DFT results

tetragonal WMoGeSi₃ (P4/mmm) by HSE06 hybrid DFT → density of states within about 0.4 eV of the Fermi level 0.075 states/eV per atom
tetragonal KLiAgVO₄ (I-4) by MACE-MPA-0+D3(BJ) (machine-learned potential) → volume 14 Å³ per atom
monoclinic ZnBi₂F₈ (C2/m) by WC → hole mass (harmonic mean over directions) 1.528 m_e
rhombohedral InGa₆P₇ (R3) by DD-r2SCANH (remark: doubtful: the k-points may have missed a band edge, or a crossing of bands) → computed widest gap near the Fermi level 2.447 eV, computed gap between filled and empty levels 2.447 eV
hexagonal TaWSSe₃ (P-6m2) by optPBE-vdW → density of states within about 0.4 eV of the Fermi level 0.425 states/eV per atom
tetragonal LuSc₃Nb₄Si₄ (I4mm) by r2SCAN-L → density of states within about 0.4 eV of the Fermi level 0.755 states/eV per atom
IrGe4 (Ccce), (001) surface, 8.5 Å film by GGA-PBEsol → work function 4.6 eV
monoclinic Pd₈Au₂Te (C2/m) by GGA-PBEsol → volume 15 Å³ per atom
orthorhombic ZrWSi(001) surface (Pnma), d_slab = 8.2 Å by r2SCAN meta-GGA → density of states within about 0.2 eV of the Fermi level 0.686 states/eV per atom
rhombohedral BaPbF₆ (R-3) by GGA-PBEsol → shear modulus (Hill average) 21.63 GPa, Young's modulus (Hill average) 54.45 GPa, elastic constant C11 69.61 GPa, elastic constant C12 20.93 GPa, elastic constant C13 13.80 GPa
orthorhombic Y₂Ni₂Ga(100) surface (Immm), d_slab = 4.1 Å by MACE-MPA-0 (machine-learned potential) → surface energy 1.2 J/m²
cubic ZrCoZnIn (F-43m), neutral carbon interstitial (Cᵢ), 32-site supercell, all Δμ = 0 relative to the elemental phases by HSE06 hybrid DFT (remark: doubtful: it includes the strain energy of another functional's geometry) → formation energy -2.9 eV
CaMgF₄, slab cut parallel to the (001) plane, ~8 Å thick, indexed on the ordered crystal's axes, outermost F replaced by H by GGA-PBEsol → height between the outermost atoms 7.034 Å, distance from a replaced site to the nearest atom of the rest of the film 1.863 Å
hexagonal Sc₂SnN(11-20) surface (P6₃/mmc), d_slab = 8.2 Å by MS0 → computed band gap 0.0 eV
tetragonal V₇Si(100) surface (I4/mmm), d_slab = 6.3 Å by r2SCAN meta-GGA → work function 4.7 eV
tetragonal ZrTiGe (I4/mmm), tungsten incorporated on the titanium sublattice (W_Ti), 1 out of 10 by r2SCAN meta-GGA → density of states within about 0.4 eV of the Fermi level 0.819 states/eV per atom
orthorhombic ZnVO₃(010) surface (Cmcm), d_slab = 5.1 Å by HSE06 hybrid DFT → surface energy 0.7 J/m²
Sc2Co3CuAu3 (Cm) by r2SCAN meta-GGA (remark: doubtful: the cell and its end members may not have kept one structure) → energy of mixing from Sc2Co3Cu4 and Sc2Co3Au4 in the Fmmm structure -15.97 meV/atom
tetragonal Fe₂Pt (I4₁/amd) by GGA-PBEsol → volume 13 Å³ per atom
fluorite-type PtAl2 (Fm-3m), Mg substituting for Al, 1 in 16 by AM05 → density of states within about 0.4 eV of the Fermi level 0.384 states/eV per atom
tetragonal Mg₂SSe(110) surface (I-42d), d_slab = 10.2 Å by PBEsol+D3(BJ) → surface energy 0.8 J/m²
rhombohedral CaMgSbI (R-3m), 2D form, 2L by r2SCAN+D3(BJ) → electron effective mass 0.27 electron masses
monoclinic In₅AlAs₃PSb₂ (Pm) by r2SCAN meta-GGA → energy of mixing from In5AlP4Sb2 and In5AlAs4Sb2 in the Pm structure 0.934 meV/atom
TaAuAg (P4/nmm), (110) surface, 6.0 Å film by HISS (remark: doubtful: it includes the strain energy of another functional's geometry) → surface energy 1.7 J/m²